PBEsol gives the band of the O-H stretch of hydrogen-bonded OH bonded to Si and Ta (one mode per cell) at the reacting site before the step Ta-O-H* + HfCl4 → Ta-O-HfCl3* + HCl (earlier: TaCl5 binds at O-H and loses Cl as HCl, then H2O replaces the grafted group's Cl with OH, releasing HCl (four times)) on SiO₂(101) (α-cristobalite, 4.9 single silanols/nm²) (slab model with a cell area of 1.6 nm²) (remark: not checked against measurements) an infrared intensity (per cell, field normal to the surface) of 290 km/mol.